compound & space group & method & calculated E_g [eV] \\
\hline
Cu16AuIn8Al7S32 & P-4 & r2SCANh & 0.00 \\